DFT results

Q: What does MS2 give for GaAl2As2P(010) surface [Cm, No. 8] (4.0-Å-thick slab)?
A: The ionization potential (IP) is 5.89 eV.

Q: What does HSE06@PBE give for a sheet of WMoSeTe3 [C2/m] (2 layers)?
A: The ionization potential (IP) is 4.68 eV.

Q: What does DFT (LDA) give for the (100) surface of AlGaAs2 [P-4m2] (6.1 Å film)?
A: The ionization potential (IP) is 5.29 eV.

Task: estimate the DFT-PBE result for MgZn2S2Se(100) surface [I-4m2, No. 119] (4.0-Å-thick slab).
Answer: ionization potential (IP) 5.94 eV